Calculated properties

At the DFT-r2SCAN level, the O interstitial at the SiO₂/Si₀.₇₅Ge₀.₂₅(001) interface (Si₀.₇₅Ge₀.₂₅ strained to Si) (8.5 Å into the Si0.75Ge0.25 from interface 1, bonded to 2 Si at charge 0) (remark: one site in one model; shallow levels aren't counted) shows a q (E_VBM ≤ EF ≤ E_CBM, Si₀.₇₅Ge₀.₂₅) of 0.00 e.